{"formula": "ordered AlP0.5As0.5", "sg": "P2_13", "xc": "HSEsol", "calculated Eg (direct) [eV]": 1.298}
{"formula": "ordered PtSi0.25Ge0.75", "sg": "Pm", "case": "(010) biaxial strain, ε = -0.5%", "xc": "GGA-PBEsol", "D(E) averaged from about 0.2 eV below to about 0.2 eV above EF [states/eV per atom]": 0.244, "E_strain [meV atom⁻¹]": 0.520, "mean in-plane stress (negative in compression) [GPa]": -1.022}
{"formula": "MoReSe4", "case": "sheet", "xc": "WC", "D(E) averaged from about 0.2 eV below to about 0.2 eV above EF [states/eV per atom]": 0.416}
{"formula": "F12 Mg1 Ni3 Rb4", "sg": "Cmmm", "xc": "PBE+U", "lattice constant a [angstrom]": 8.253, "lattice constant b [angstrom]": 16.51, "c-axis lattice parameter [angstrom]": 4.132}
{"formula": "O4 Ti1 W1", "sg": "P-6m2", "xc": "r2SCAN+D3(BJ)-ATM", "calculated electronic band gap [eV]": 0.0}
{"formula": "HgZn7SeTe7", "sg": "Pm", "case": "-2% uniaxial strain along [001]", "xc": "r2SCAN meta-GGA", "V/N [Å^3/atom]": 28}
{"formula": "tantalum arsenide (TaAs)", "sg": "I4_1md", "xc": "PET-MAD-S 1.6 (machine-learned potential)", "E_f [eV/atom]": -0.6}
{"formula": "Al3AsSb2", "sg": "Imm2", "xc": "revPBE+D3(BJ)", "V/N [Å^3/atom]": 26}